Task: estimate the MACE-MPA-0 (machine-learned potential) result for GaPd2Ba (space group R-3m).
Answer: cell volume per atom 24.3 Å3/atom

Task: estimate the SevenNet-l3i5+D3(BJ) (machine-learned potential) result for Ti2ScNaO6 (space group R3).
Answer: elastic stiffness c44 38.95 GPa, polycrystalline Poisson's ratio ν (Hill average) 0.332, polycrystalline P-wave velocity 7.240 km s⁻¹, transverse sound velocity vt of the polycrystalline aggregate 3.633 km s⁻¹ and Debye temperature ΘD from the average sound velocity 545.2 K

Task: estimate the HSE06+D3 result for C18H12N4 (space group P-1) (+3% biaxial strain in the (001) plane, other dimensions held).
Answer: calculated energy band gap 2.45 eV

Q: What does DFT (PBEsol) give for ordered FrNa0.5Li0.5Se (space group P-4m2)?
A: The cell volume per atom is 31.6 Å3/atom.

Task: estimate the DFT (PBEsol) result for NbCs3O2S2 (space group Imm2).
Answer: calculated energy band gap 3.01 eV

Task: estimate the DFT-LDA result for FePt (space group R-3m) (remark: doubtful: it includes the strain energy of another functional's geometry).
Answer: energy relative to the P4/mmm phase 111.3 meV atom⁻¹

Q: What does SCAN+rVV10 give for Co3RhC (space group Pm-3m)?
A: The density of states N(E) averaged over approximately EF ± 0.2 eV is 0.763 states/eV per atom, the electron spin polarization in an energy window around EF is -64.55 % and the largest local spin magnetic moment μ_spin is 1.830 μB.

Q: What does PBEsol+DMFT give for MgVF5 (space group C2/c)?
A: The largest persistent d-electron local moment in the paramagnet is 1.963 μB and the largest instantaneous d-shell moment m_inst is 2.068 μB.

Task: estimate the B3LYP result for KRbNaHoF6 (space group F-43m).
Answer: calculated energy band gap 7.20 eV

Task: estimate the WC result for CuKSe (space group P4/nmm) (remark: doubtful: it includes the strain energy of another functional's geometry).
Answer: ΔHf -0.65 eV atom⁻¹

Task: estimate the r2SCAN meta-GGA result for Cd3Al3Rh4Ir2 (space group Pmmm).
Answer: ΔHf -0.61 eV atom⁻¹

Task: estimate the HSE06 hybrid DFT result for Sn3HgPb2S6 (space group C2/m) (remark: doubtful: it includes the strain energy of another functional's geometry).
Answer: ΔHf -0.35 eV atom⁻¹